DFT (PBEsol) predicts that Hg2Zn6S6TeSe (Imm2, no. 44) (+1.6% biaxial strain in the (001) plane, other dimensions held) has an electron band mass of 0.08 m₀.
SevenNet-l3i5 (machine-learned potential) gives FeLaO3 (Imma, no. 74) (+0.8% biaxial strain in the (001) plane) a strain-induced change in total energy of 1.229 meV per atom and a mean biaxial stress (tension positive) of 1.952 GPa.
DFT (PBEsol) gives HgInLaS3 (Cmcm, no. 63) a volume per atom of 27.0 Å^3/atom.
MS0 gives Zn3SiS2F6 (P-3m1, no. 164) (remark: doubtful: it includes the strain energy of another functional's geometry) an E_form of -1.91 eV/atom.
DFT (PBEsol) gives Al2TaC2 (C2/m) (C2/m order) a polycrystalline longitudinal sound velocity of 6.365 km s⁻¹, a polycrystalline transverse sound velocity of 3.366 km s⁻¹ and a Debye temperature from elastic constants of 494.4 K.
DFT (PBEsol) predicts that InPtSr (Pnma, no. 62) has an electronic density of states near the Fermi level (within about 0.4 eV) of 0.512 states/eV per atom.
PET-OMat-S (machine-learned potential) predicts that ZrKCl3 (P63/mmc, no. 194) has a lowest q = 0 optical phonon frequency ν_opt (minus sign if imaginary) of -51.85 cm^-1.
DFT-LDA gives HgZnSc6N2 (R32, no. 155) (remark: doubtful: it includes the strain energy of another functional's geometry) an E_form of -1.23 eV/atom.
WC gives AuAgCs2Te2 (P-6m2, no. 187) an incompressibility of 30 GPa.
r2SCAN+SOC gives MnB4 (Immm, no. 71) (+4.5% shear strain between [001] and [100]) an electronic density of states near the Fermi level (within about 0.2 eV) of 0.099 states/eV per atom, a maximum atom-resolved spin moment of 0.717 Bohr magnetons and a magnitude of the largest atomic orbital magnetic moment of 0.001 Bohr magnetons.
DFT (PBEsol) gives GaCsCl3 (Fm-3m, no. 225) a volume per atom of 27.7 Å^3/atom.
vdW-DF3-opt1 predicts that Y2Ni4In3 (P-3m1) has a volume per atom of 17.4 Å^3/atom.
DFT (PBEsol) gives Fe2SmBaO5 (P4/mmm, no. 123) a magnetization M of 1.31 μB per atom.
GLLB-SC predicts that As2SO2 (C2, no. 5) (+3% biaxial strain in the (001) plane) has a computed minimum direct band gap of 4.640 eV.
mTASK gives LuZnPO (R-3m) a computed minimum direct band gap of 2.452 eV.
optB88-vdW predicts that VZr3Si4C8 (P1, no. 1) (remark: doubtful: it includes the strain energy of another functional's geometry) has an E_form of -0.09 eV/atom.